Calculated properties

When the neutral point defect V_N (site 2 of 4) in HfTi₂N₃ (space group P2/m, monoclinic) (24-atom cell) is calculated with DFT (PBE), the N(E) within ~0.4 eV of EF is 0.424 states/eV per atom. When the point defect P_Si in diamond cubic Si (space group Fd3̄m, cubic) (1 in 32) is calculated with DFT (PBE), the cell parameter a is 5.453 angstrom, the doped-site bond distance d_avg, averaged over the 4 nearest neighbours is 2.350 angstrom and the atomic volume change ΔΩ/Ω0 is -0.860 %. We ran r2SCAN meta-GGA on the point defect Pb_Al in Ni₂GaAl (space group Fm3̄m, cubic) (1 in 8) and found that its N(E) within ~0.4 eV of EF is 0.444 states/eV per atom. We ran PBE+D3(BJ) on Mg3CdO4 (space group P-43m) and found that its E_form is -2.3 eV per atom. We ran DFT (PBE) on the neutral point defect V_O (site 4 of 6) in Mg₂CdZn₃O₆ (space group P3m1, trigonal) (36-atom cell, from the pure elements) and found that its formation energy is 3.8 eV. Measurements on MgSiO3 (bridgmanite, Pnma) find a longitudinal speed of sound of 10.94 km/s and a transverse speed of sound of 6.69 km/s. Measurements on MgSiO3 (enstatite, Pbca) find a Poisson's ratio of 0.22 and a Debye temperature of 719 K. We ran rigid-ion Morse (force field) on MgSiO3 (space group R3c) and found that its elastic constant C44 is 77.20 GPa, its ν_VRH is 0.305, its polycrystalline longitudinal elastic wave velocity vl is 9.418 km/s, its transverse acoustic velocity vT in polycrystalline form is 4.987 km/s and its ΘD (elastic) is 801.0 K. When MgZn2Cd2O5 (space group Cm) is calculated with r2SCAN meta-GGA (remark: doubtful: it includes the strain energy of another functional's geometry), the E_form is -1.7 eV per atom. We ran r2SCAN+D3(BJ) on a 2D sheet of ZrSSe (space group P3m1, trigonal) (5 layers) and found that its electron effective mass m* is 0.49 mₑ. We ran HSE06@PBE on Al₂B₃As₄P (space group Cm, monoclinic) and found that its computed energy band gap is 1.0 eV. We ran HSEsol on the point defect N_O (site 3 of 5) in In₂PO₅ (space group P1̄, triclinic) (1 in 20) (remark: doubtful) and found that its computed width of the largest electronic gap close to EF is 1.249 eV. We ran DFT (PBEsol) on hexagonal GdCl₃ and found that its max. atomic spin moment ms is 6.941 μ_B. We ran DFT (PBEsol) on LiAgF₂ (space group R3̄m, rhombohedral) and found that its E_form is -1.9 eV per atom. We ran MACE-MPA-0 (machine-learned potential) on a neutral Se vacancy (site 3 of 3) in Mo4SSe3Te4 (space group Pm) (24-atom cell, from the pure elements) (remark: doubtful: it includes the strain energy of another functional's geometry) and found that its formation energy is 2.8 eV. We ran DFT (PBEsol) on a neutral Al-on-Co antisite in LaCoAl4 (space group Pmma) (24-atom cell, from the pure elements) and found that its formation energy is 2.7 eV. We ran MACE-MPA-0 (machine-learned potential) on a neutral Ga vacancy in CuAu-ordered Ga2AsSb (space group P-4m2) (32-atom cell, from the pure elements) and found that its formation energy is 1.4 eV. We ran DFT (PBE) on the neutral point defect V_Si (site 2 of 2) in GeSi₃O₈ (space group P4̄, tetragonal) (24-atom cell) and found that its total spin magnetic moment of the cell is 4 μ_B and its max. atomic spin moment ms is 0.503 μ_B. When a 2D sheet of MnFePBr (space group Pmm2, orthorhombic) (2 layers) is calculated with rVV10 (remark: doubtful), the workfunction is 5.3 eV. When the neutral point defect V_Li (site 3 of 5) in Li₅CuCl₆ (space group P3m1, trigonal) (36-atom cell, from the pure elements) is calculated with DFT (PBE), the formation energy is 3.2 eV. When the AgCu(001) surface (space group P4/nmm, tetragonal) (21.5 Å film) is calculated with r2SCAN meta-GGA, the surface energy σ is 1.0 J/m². We ran DFT-LDA on orthorhombic PtSi (space group Pnma) and found that its N(E) within ~0.4 eV of EF is 0.240 states/eV per atom. We ran WC on the point defect S_C (next to 5 Ta and 1 Ti) in Ta₃TiC₄ (space group C2/m, monoclinic) (6.25% S) and found that its N(E) within ~0.4 eV of EF is 0.312 states/eV per atom. Experimentally, SnS2 (P-3m1) has an electron affinity of 4.16 eV (single crystal, 300 K, slight surface contamination, possible band bending, XPS and IPES). When a sheet of 2H-SnS2 (space group P-3m1) (1 layer) is calculated with DFT-LDA, the conduction band minimum below the vacuum level is 5.4 eV. We ran DFT (PBEsol) on a neutral Al vacancy (site 3 of 3) in GaAl3O6 (space group Cm) (30-atom cell, from the pure elements) and found that its formation energy is 12.8 eV. When the (11-20) surface of CdZnS2 (space group R3m) (6.0 Å film) is calculated with PBE0@PBE, the conduction band minimum below the vacuum level is 3.4 eV.